First-principles data

1. FI₃ [Cmc2₁, orthorhombic]: r2SCAN+D3(BJ) cell volume per atom 36.4 Å3/atom
2. Ba₂O₆SnZr [Fm3̄m, cubic], at 4 GPa: rigid-ion Morse (force field) cell volume per atom 14.1 Å3/atom